PBEsol gives silver atoms randomly occupying aluminum lattice sites in cubic Al3Sc [Pm-3m] (12.0 per 100 lattice sites, or 16% of the Al sites) a typical spacing from one silver atom to the closest other silver atom of 2.94 Å, a typical distance d(Ag–Sc) to the closest Sc atom of 2.91 Å, a typical distance d(Ag–Al) to the closest Al atom of 2.83 Å, a typical spacing from one scandium atom to the closest other scandium atom of 3.99 Å, a typical distance d(Sc–Al) to the closest Al atom of 2.84 Å and a typical spacing from one aluminum atom to the closest other aluminum atom of 2.86 Å.